free-standing (112) slab of tetragonal (P42/nmc) ZrO2 with 8 cation layers, indices for (a, b, c) = (3.6, 3.6, 5.2) Å, 3 NH3(ads) per 37 Å² on each side by LDA on r2SCAN+rVV10 geometries (remark: not checked against measurements; the bare film is only metastable; it may have no barrier to the lower form; only metastable) → ΔE_ads per NH3 vs. the bare slab (exothermic if negative) -1.339 eV